Computed values

crystal & symmetry & system & theory & remark & result \\
\hline
Σ = 5 [001] symmetric tilt boundary on (210) in face-centered cubic Ir & - & pulled along its normal at 0 K with the lateral lattice held, 30-site bicrystal 3.9 Å across at its narrowest with boundaries 13 Å apart, 450 eV cutoff, strain counted from the clean bicrystal's length & r2SCAN & less sure, as a step didn't converge; a rearranged structure's, as it gave way in part first, so it may depend much on the loading steps & length of the most elongated Ir–Ir bond at the maximum stress 4.62 Å; largest pore radius at the highest stress, measured to nuclear positions 2.8 Å; maximum relative lateral slip of neighbor atoms at the stress maximum 2.6 Å \\
unsupported 6-cation-layer ZrO$_{2}$ (001) slab cleaved from the antipolar Pbca phase & - & indexed on a 10.1 × 5.3 × 5.1 Å cell, bare, doped with 2 Y for Zr and 1 O vacancy per 53 Å² cell, dopants in the middle layers & one-shot HSE06 on r²SCAN+rVV10 orbitals and geometries & not checked against measurements; the doped film is only metastable; the k-mesh can miss a band edge & E$_{vac}$ − E$_{VBM}$ at the surface with the higher E$_{vac}$ 7.72 eV; ionisation energy I measured to the lower of the slab's two vacuum levels 7.30 eV; higher-vacuum-level-side electron affinity 2.66 eV; lower-vacuum-level-side electron affinity 2.24 eV; calculated E$_{gap}$ (counting any surface states) 5.1 eV \\
germanium & Fd$\bar{3}$m & Co_i at the core of the undissociated screw dislocation, Burgers vector 1/2⟨110⟩, line along ⟨110⟩, core structure: glide set, reconstructed with a double period, one defect per 16.1 Å of line & r2SCAN & - & d$_{NN}$(Co) at the dislocation core, q = 0 2.30 Å; net atomic charge of Co at the dislocation core from Löwdin population analysis, charge state 0 0.52 e; Hirshfeld magnetic moment of Co at the dislocation core in charge state 0 0.86 μ_B; separation between the most favourable binding site and the centre of the dislocation core in charge state 0 1.9 Å; percentage excess in Voronoi volume, in the pristine core, at its preferred site in charge state 0 4.5 % \\
ruthenium-doped 2H-WSe$_{2}$ (P63/mmc) at a doping level of 6.7×10²⁰ atoms/cm³ (4.17% W-site substitution) & - & bulk layered crystal, periodic array of neutral dopants, at the undoped r2SCAN+rVV10 lattice, site symmetry mm2, no spin-orbit coupling & TASK on r²SCAN+rVV10 geometries & not checked against measurements; another form is close in energy, and other methods may prefer it & average energy above the valence band maximum of the Ru d level in the conduction band 1.51 eV; lower edge of the Ru d level in the conduction band relative to the VBM 1.24 eV; upper edge of the Ru d level in the conduction band relative to the VBM 1.66 eV; occupancy of the Ru d level in the conduction band 0.0 %; percentage ruthenium character of the resonant Ru d level in the conduction band 34 % \\